1. C7H9NO2Se in P1, -1.2% uniaxial strain along [001]: HSE06+D3 calculated smallest direct gap 5.221 eV, energy relative to the unstrained cell 0.214 meV/atom, uniaxial stress, positive in tension -0.627 GPa
2. TiMnIrGe in F-43m: HISS calculated smallest direct gap 2.713 eV, hole mass (harmonic mean over directions) 0.333 m_e, shear modulus (Hill average) 152.0 GPa, Young's modulus (Hill average) 379.9 GPa, elastic constant C11 431.7 GPa, elastic constant C12 163.1 GPa
3. alpha-quartz GeO2 in P3121, -3% uniaxial strain along [0001], other dimensions held: DD-r²SCANH calculated smallest direct gap 7.548 eV; vs lab value: unstrained GeO2 (hexagonal, quartz type, P3121): band gap 6.6 eV
4. Cs2NiIClBr2 in Pm, on the lattice of Cs2PtIClBr2: RS-DDH calculated smallest direct gap 4.550 eV
5. YAgSe2 in C2/m, +3% biaxial strain in the (100) plane, other dimensions held: hybrid DFT (HSE06) calculated smallest direct gap 2.780 eV
6. HfO2 in Pbca: vdW-DF3-opt1 calculated smallest direct gap 4.360 eV; vs lab value: HfO2 (phase not stated): smallest direct gap 5.9 eV
7. CdBe7S5Se3 in P3m1: hybrid DFT (HSE06) calculated smallest direct gap 2.945 eV, hole mass (harmonic mean over directions) 0.663 m_e, median energy of the optical transitions 7.986 eV
8. Mg4TiSnO8 in P-1, -0.5% biaxial strain in the (001) plane: hybrid DFT (HSE06) calculated smallest direct gap 4.336 eV